DFT results

ZrO2 + 12.5 at.% Ga (cation basis), orthorhombic Pbca, antipolar, with 3.12% of O sites empty to balance the dopant charge, stress-free, Zr28Ga4O62 SQS supercell, one configuration by HSE06 on r2SCAN+rVV10 geometries (remark: not checked against measurements) => computed bandgap energy (counting any defect levels) 5.2 eV
tetragonal (P42/nmc) HfO2 with La on 6.25% of the cation sites and compensating vacancies on 1.56% of the O sites, clamped to the polar phase's (111) plane at +2% biaxial strain, in its own lowest orientation, one quasi-random Hf30La2O63 cell by DFT (LDA) (remark: not checked against measurements; the tetragonal cell is distorted, and is tetragonal only on average) => computed bandgap energy (counting any defect levels) 4.1 eV
the reactant complex of the gas-phase ligand exchange Cu(iPr-amd) + SiH3N(CH3)2 → Cu(N(CH3)2) + SiH3N(C(CH3)(NCH(CH3)2))(CH(CH3)2), singlet; iPr-amd: N,N'-diisopropylacetamidinate by ωB97X-D3(BJ) => Cu-N bond length (bond that breaks during the reaction) 1.89 Å, bond order (Mayer) of the Cu–N bond broken on going from reactants to products 0.83, Si-N bond length (bond that breaks during the reaction) 1.77 Å, bond order (Mayer) of the Si–N bond broken on going from reactants to products 0.90, Cu-N bond distance (bond that forms during the reaction) 1.96 Å, Cu-N Mayer bond order (bond formed by the reaction) 0.47
bare Ru(0001), reaction HfCl4 → HfCl3* + Cl* at a full inhibitor layer of CF3COOH (bound by CF3COOH → C2O2F3* + ½ H2; 6.3 per nm²), less one molecule per cell,, 1.57 nm² cell by optB88-vdW//r2SCAN+rVV10 (remark: not checked against measurements; includes a rearrangement of the surface; the inhibitors move aside, over an unknown barrier) => ΔE, separated reactants → adsorbed products -0.95 eV
Hf0.5Zr0.5O2:Ti (6.25 cat%) in the monoclinic P21/c phase, on a (111) polar-phase template at +2% epitaxial strain, in its own energetically favored orientation, one Hf15Zr15Ti2O64 quasirandom configuration by r2SCAN+rVV10 (remark: not checked against measurements) => average clamped static dielectric constant 21.3, out-of-plane static dielectric constant (constant strain, long axis ~55° and twofold axis ~55° from the film normal, normal inside the obtuse angle) 22.2, average ion-clamped dielectric constant ε∞ 5.00, minimum principal value of the static relative permittivity tensor at fixed strain 17.3, middle principal static relative permittivity at fixed strain 22.8, highest principal component of the static clamped-strain permittivity 23.7
BrF → Br + F (gas phase) by CCSD(T)//ωB97X-D3(BJ) (remark: not checked against measurements) => BDE(0 K) 2.49 eV
Ni(PF3)4 on clean Cu(111), adsorbed without dissociation, 1.14/nm² by r2SCAN+rVV10 (remark: at best metastable, as a reacted form is lower in r2SCAN+rVV10) => adsorbate charge state from Bader charge analysis (net charge, electron gain negative) -0.12 e, Φ(with adsorbate) − Φ(without adsorbate) -0.34 eV
a-SiO2 with 4.1 OH/nm², etch step (*O)3Si(OH) + HF(g) → (*O)2SiF(OH) + *OH (HF breaking the Si-O back bond), one Si at the site coordinated before the step to O at 1.59, 1.61, 1.64 and 1.65 Å, 1.45 nm² simulation cell by r2SCAN+rVV10 (remark: this method missed its lab check on barriers; a higher saddle may lie on the way; one patch of a glass that a learned potential made; one site of one small amorphous model; the surface is metastable, as it has a lower form) => activation energy Ea, referenced to the adsorbed state 1.38 eV, ETS relative to the separated reactants 0.64 eV, backward reaction barrier 0.85 eV
isolated neutral Mg–Cu atom pair, lowest-energy state found, zero impact parameter, as a function of c.m. collision energy by scalar-relativistic Hartree-Fock (remark: not checked against measurements) => minimum internuclear distance at a collision energy of 1000 eV 0.4403 Å, minimum internuclear distance at a collision energy of 3000 eV 0.2909 Å
dissociative electron ionisation of an isolated GeCl(NH2)3 molecule into Ge(NH2)3⁺, atomic chlorine and 2 outgoing electrons by CCSD(T)//ωB97X-D3(BJ) (remark: not checked against measurements) => thermochemical threshold Eth(0 K) 10.31 eV
vacant O site in amorphous In–Ga–Zn oxide (In:Ga:Zn = 1:2:1), 171-atom cell, configuration 5, Fermi energy at the conduction band edge, ½O2 reference by hybrid DFT (HSE06) (remark: a learned potential made the glass; not checked against measurements; corrected for the glass's own relaxation) => sum of the lowest formation energy and the long-range migration barrier, charge +2 4.47 eV
polar orthorhombic (Pca21) Hf0.5Zr0.5O2, (001)-oriented film at +2% epitaxial strain, biaxial, one Hf16Zr16O64 special quasirandom structure, uniform switching in which polar layers become spacers and vice versa by DFT (LDA) (remark: not checked against measurements) => switching barrier Eb 27.5 meV per formula unit, spontaneous polarization Ps (half the switched charge along c) 50.5 μC cm⁻²